r2SCAN+rVV10 run on CH₃ adsorbed on the α-quartz SiO₂ (0001) surface (9.7 geminal silanols nm⁻²), coverage 0.70 × 10¹⁴ cm⁻², molecular state finished: shortest nonbonded distance from adsorbate H to surface O = 2.64 Å, largest change in C-H bond length on adsorption = 0.001 Å
r2SCAN+rVV10 run on SiMe3(NEt2) adsorbed on bare α-MoO3(010), coverage 0.77 × 10¹⁴ cm⁻², molecular state (remark: the gap nearly closes, so it's sensitive to the cell and method; at best metastable, as a reacted form is lower in r2SCAN+rVV10) finished: shortest nonbonded distance from adsorbate H to surface O = 2.39 Å, largest change in Si-N bond length on adsorption = 0.051 Å, largest change in Si-C bond length on adsorption = -0.018 Å
r2SCAN+rVV10 run on Ru(acac)3 adsorbed on 4H-SiC(0001), with one OH on each top Si atom, coverage 0.56 × 10¹⁴ cm⁻², molecular state (remark: an idealized termination) finished: shortest nonbonded distance from adsorbate H to surface O = 2.21 Å, largest change in Ru-O bond length on adsorption = 0.034 Å, largest change in C-O bond length on adsorption = 0.017 Å, largest change in C-C bond length on adsorption = 0.015 Å
r2SCAN+rVV10 run on vinyltrimethylsilane adsorbed on hydroxylated α-Al2O3(0001), with 15.3 bridging OH per nm², coverage 0.73 × 10¹⁴ cm⁻², molecular state finished: shortest nonbonded distance from adsorbate H to surface O = 2.32 Å
r2SCAN+rVV10 run on adsorbed CHF₃ on the O-terminated TiN(111) surface, where O fully occupies the next N layer and every third O carries one H, coverage 1.08 × 10¹⁴ cm⁻², molecular state (remark: an idealized termination) finished: shortest nonbonded distance from adsorbate H to surface O = 2.12 Å, largest change in C-F bond length on adsorption = 0.010 Å, largest change in C-H bond length on adsorption = -0.001 Å
r2SCAN+rVV10 run on CoCp2 adsorbed on hydroxylated rutile SnO2(110), with 4.7 terminal OH and 4.7 bridging OH per nm², coverage 0.78 × 10¹⁴ cm⁻², molecular state (remark: a self-trapped state could be lower; the gap nearly closes, so it's sensitive to the cell and method) finished: shortest nonbonded distance from adsorbate H to surface O = 2.34 Å, largest change in Co-C bond length on adsorption = -0.107 Å, largest change in C-C bond length on adsorption = 0.019 Å